Computed values

Formula & Symmetry & System & Method & Result \\
\hline
Ag$_{6}$TeO$_{8}$ & R$\bar{3}$ & neutral $\mathrm{V_{O}}$ (next to 1 O), vs. pure elements, 30 atoms/cell & r2SCAN+D3(BJ)-ATM & energy of formation 0.1 eV \\
VW$_{2}$GeSi$_{5}$ & Fmm2 & (1 0 0) slab, 9.0 Å thick & PBEsol & theoretical energy band gap 0.0 eV \\
Ag$_{2}$AlBSe$_{4}$ & I$\bar{4}$ & $\mathrm{Br_{Se}}$, 1-in-16 replacement & MN15-L & total magnetization of the cell 1 μB; highest spin moment of any atom 0.203 μB \\
WMoSSe$_{3}$ & P$\bar{6}$m2 & $\mathrm{Nb_{Mo}}$, 1-in-6 replacement & rVV10 & theoretical widest DOS gap near the Fermi level E$_{F}$ 0.294 eV; theoretical gap between the highest occupied and lowest unoccupied levels 0.000 eV \\
BaAl$_{4}$O$_{7}$ & C2/c & - & AM05 & theoretical widest DOS gap near the Fermi level E$_{F}$ 3.832 eV; theoretical gap between the highest occupied and lowest unoccupied levels 3.832 eV \\
TiMo$_{3}$Ga$_{2}$C$_{2}$ & P3m1 & neutral $\mathrm{V_{Ga}}$ (next to 6 Ga and 6 Mo), supercell size: 32 atoms & r2SCAN & DOS near E$_{F}$ (about ±0.4 eV) 0.459 states/eV per atom \\
beta-RuP$_{4}$ & - & - & MGGAC & lowest photon energy hν with α ≥ 10 μm⁻¹ 2.344 eV; spectral reflectance at 589 nm 38.80 %; refractive index at 589 nm 4.298; optical extinction coefficient at a wavelength of 589 nm 0.147; refractive index at 193 nm 2.444; optical extinction coefficient at a wavelength of 193 nm 2.867 \\
BeAl$_{2}$SiN$_{4}$ & I$\bar{4}$2m & $\mathrm{Ga_{Al}}$, 1-in-16 replacement & r2SCAN & substitution energy 2.0 eV \\